DFT results

crystal & system & functional & remark & adsorbate binding energy E_b (more negative = stronger binding) [eV] \\
\hline
Fe(acac)3 adsorbed on α-cristobalite SiO2(101) with 4.9 single silanols per nm² & coverage 0.61 per nm², intact & HSE06-D3//r²SCAN+rVV10 & the same calculation in r2SCAN+rVV10 missed its lab check & -1.54 \\
H2 precursor or reactant on a fluorinated monoclinic HfO2(-111) surface with 18.3 fluorine atoms per nm² & coverage 0.76 per nm², intact & HSE06-D3//r²SCAN+rVV10 & not checked against measurements; the surface is metastable, as it has a lower form & -0.11 \\